crystal  symmetry  system  theory  third-order anharmonic force in classically sampled thermal configurations as a percent of the harmonic force  % of heat-carrying phonon scattering from 4ph processes  coherence contribution to lattice thermal conductivity in percent
MgVSi2O6  C2/c  T = 600 K  r2SCAN+U  18  15  19